DFT results

Within r2SCAN meta-GGA, the neutral point defect V_{Ba} in cubic SnScBa2O6 (Fm-3m) (calculated in a cell of 30 atoms) is found to have a mean radial shift ⟨Δr⟩ of the defect's first neighbours (negative if inward) of 0.062 Å and a greatest distance moved by any host atom of 0.094 Å.